Calculated properties

MgSc2HfO6 [R-3, No. 148] by HSEsol (remark: without LO-TO splitting) → highest optical phonon frequency at Γ 679 1/cm
Sc2ZrN2 [R-3m, No. 166] by HSE (remark: doubtful: it includes the strain energy of another functional's geometry) → E_f -1.61 eV atom⁻¹